Task: estimate the HSE06 ΔSCF result for a Ge atom (bonded to 3 Ge at 2.47 to 2.49 Å; 0.0 Å from the defect's centre; 1.3 Å into the Ge from the interface) at a Ge dangling bond (backed by three Ge) (charge -1; 1.3 Å into the Ge from the interface) in a stack of Ge(001) with an overlayer of GeO₂ (remark: atoms' shifts narrowly missed their lab check; one small model of the interface).
Answer: ΔEB(Ge 2p) referenced to the mean EB inside the Ge without the defect -1.05 eV

Q: What does r²SCAN ΔSCF give for a V(Ge)-Sb(Ge) pair in diamond-cubic Ge [Fd3̄m, no. 227] (at the measured lattice, charge -3, atom: Ge with 3 Ge at 2.45 to 2.46 Å and 1 Sb at 2.66 Å, 2.7 Å from the defect) (remark: such values missed their lab check; one k-point can split like atoms by about 0.3 eV)?
A: The Ge 2p core-level binding energy shift from the defect-free crystal is -0.60 eV, the Ge 2p initial-state CLS vs. defect-free bulk is -0.53 eV and the screening contribution to the Ge 2p binding-energy shift with respect to the pristine crystal is -0.07 eV.